Simulation summary

YBr2Cl in C2/m was studied in r²SCAN+rVV10, where its enthalpy of formation equals -2.3 eV/atom.
Within r2SCAN, RuRa2LiO6 in Fm-3m is found to have an enthalpy of formation of -2.0 eV/atom.
Within r2SCAN, Cu2SrS2 in Pnma is found to have an enthalpy of formation of -1.1 eV/atom.
GaK2Cl4F in P4/mmm was studied in r²SCAN+rVV10, where its enthalpy of formation equals -2.1 eV/atom.